DFT results

compound, symmetry, system, functional, remark, result
Hf3Zr2S8Te2, P-3m1, "neutral S-on-Te antisite, 45-atom cell", rVV10, -, DOS within ~0.4 eV of EF 0.235 states/eV per atom
IrO2, P42/mnm, "Zr substituting for Ir, 1 in 8", HSE, -, DOS within ~0.4 eV of EF 0.330 states/eV per atom
AlAs5B4InSb, Cm, -, HSE, doubtful, DOS within ~0.4 eV of EF 0.129 states/eV per atom
P4Rh6Sc, P-6, "point defect Pt_Rh (11-fold site), on 1 of 18 sublattice sites", DFT-LDA, -, DOS within ~0.4 eV of EF 0.453 states/eV per atom
C2Hf3N5Nb4, P1, -, HSEsol, -, DOS within ~0.4 eV of EF 0.270 states/eV per atom
Fe4P11SeY, Cm, -, GGA-PBEsol, "doubtful: the average over energy may be far from the value at the Fermi level itself, and can even change the other way", DOS within ~0.4 eV of EF 0.127 states/eV per atom
HfPtSe2Te2, P-3m1, "point defect Bi_Te, on 1 of 8 sublattice sites", r²SCAN+rVV10, -, DOS within ~0.4 eV of EF 0.223 states/eV per atom
HfMoN6Ti4, C2/m, -, OFR2, -, DOS within ~0.4 eV of EF 0.411 states/eV per atom
TaZn3, P63/mmc, -, HSE, -, DOS within ~0.4 eV of EF 0.265 states/eV per atom
Ag7Al4Hg, P1, close dopant pair, r²SCAN, -, DOS within ~0.4 eV of EF 0.247 states/eV per atom
Hf5In, P-62m, "point defect Zr_Hf (next to 10 Hf and 2 In), on 1 of 30 sublattice sites", GGA-PBEsol, -, DOS within ~0.4 eV of EF 0.837 states/eV per atom
AuPd2Sn4, R-3m, -, r²SCAN+rVV10, -, DOS within ~0.4 eV of EF 0.337 states/eV per atom
Ga13N2, R-3m, -, GGA-PBEsol, -, DOS within ~0.4 eV of EF 0.209 states/eV per atom; G_Hill 31.30 GPa; Hill-averaged Young's modulus 81.93 GPa; elastic constant C11 114.1 GPa; elastic constant C12 47.03 GPa; elastic constant C13 44.50 GPa
Ag2CaSe4Te, Imma, "neutral point defect V_Ag (site 1 of 2), 32-atom supercell", HSE03, -, DOS within ~0.4 eV of EF 0.282 states/eV per atom
cubic Laves phase GdIr2, -, "point defect Lu_Gd, on 1 of 8 sublattice sites", r²SCAN, -, DOS within ~0.4 eV of EF 0.720 states/eV per atom; spin polarisation near the Fermi level 10.46 %; total spin moment per cell 49.33 μ_B; maximum local spin moment 6.842 μ_B
ordered ScSe0.75S0.25, Cmmm, -, HSE, -, DOS within ~0.4 eV of EF 0.400 states/eV per atom
CuNiSn2, P-3m1, "point defect In_Sn, on 1 of 18 sublattice sites", DFT-LDA, -, DOS within ~0.4 eV of EF 0.418 states/eV per atom
In5PdSc, P4/mmm, "point defect Hf_Sc, on 1 of 4 sublattice sites", r²SCAN, -, DOS within ~0.4 eV of EF 0.381 states/eV per atom
Ag3Ge4PdPt8, Cm, -, HSE, -, DOS within ~0.4 eV of EF 0.269 states/eV per atom; ΔE_mix vs. C2/m Pt2PdGe and C2/m Pt2AgGe 2.590 meV/atom
Fe4HfTa, P-3m1, "neutral point defect Ta_Fe (site 3 of 3), 36-atom supercell", GGA-PBEsol, doubtful, DOS within ~0.4 eV of EF 1.198 states/eV per atom; spin polarisation near the Fermi level -9.45 %; total spin moment per cell 18.24 μ_B; maximum local spin moment 1.245 μ_B
HfNSc, P3m1, -, HSE, -, DOS within ~0.4 eV of EF 0.510 states/eV per atom
V9Mo2, C2/m, "Zr substituting for V (site 3 of 5), 11.1% Zr", DFT-LDA, -, DOS within ~0.4 eV of EF 1.366 states/eV per atom
CGa6Ti10, P-31m, -, HSE, -, DOS within ~0.4 eV of EF 0.595 states/eV per atom
Al4Ba2CuGa3, P-4m2, "neutral point defect V_Ga (4-fold site), 30-atom supercell", HSE, -, DOS within ~0.4 eV of EF 0.330 states/eV per atom
Fe4RuSi7, Amm2, distant dopant pair, GGA-PBEsol, -, DOS within ~0.4 eV of EF 0.624 states/eV per atom; defect–defect interaction energy (negative if attractive) 0.274 eV
AuCa3Pd2, Cmmm, "neutral point defect C_i, 24-atom supercell", r²SCAN, -, DOS within ~0.4 eV of EF 0.391 states/eV per atom
Ge5Sn, Pmm2, "point defect Sb_Ge (site 4 of 7), on 1 of 20 sublattice sites", HSE, -, DOS within ~0.4 eV of EF 0.183 states/eV per atom
InLa5Te4, I4/m, "neutral point defect V_Te, 30-atom supercell", GGA-PBEsol, -, DOS within ~0.4 eV of EF 0.641 states/eV per atom
SrAg6As2, P4/mmm, "In substituting for Ag (site 1 of 3), 1 in 24", WC, -, DOS within ~0.4 eV of EF 0.330 states/eV per atom
P3SeY4, I4/mmm, "point defect Bi_Y (next to 5 P and 1 Se), on 1 of 16 sublattice sites", rev-vdW-DF2, -, DOS within ~0.4 eV of EF 0.213 states/eV per atom
Ni9Sb2Ti, P4/mmm, "neutral point defect V_Ti, 48-atom supercell", r²SCAN, "doubtful: the average over energy may be far from the value at the Fermi level itself, and can even change the other way", DOS within ~0.4 eV of EF 0.689 states/eV per atom
Ag5O6Pb2, P-31m, "point defect Bi_Ag (3-fold site), on 1 of 10 sublattice sites", GGA-PBEsol, -, DOS within ~0.4 eV of EF 0.241 states/eV per atom